Simulation summary

rev-vdW-DF2 gives HCN_ads → CH_ads + N_ads on aluminum-terminated NiAl(100) a C-N bond length in the transition state (breaking bond) of 2.27 angstrom, a magnitude of the imaginary vibrational wavenumber at the saddle point, slab kept rigid of 321 1/cm, a total net Bader charge of the adsorbed species in the TS geometry of -3.18 e and a ΔZPE‡ (forward) of -0.07 eV.